Calculated properties

unsupported 8-cation-layer Hf0.5Zr0.5O2 (210) slab cleaved from the antipolar Pbca phase, cations ordered in alternating Hf and Zr planes, 3 H2O added to each face of the 73 Å² surface cell, Miller indices for a 10.0 × 5.2 × 5.1 Å cell; r2SCAN+rVV10 (remark: not checked against measurements; sensitive to the arrangement of H); separation of cation layers 7 and 8 (layer 1 at the face with the higher vacuum level) 1.515 angstrom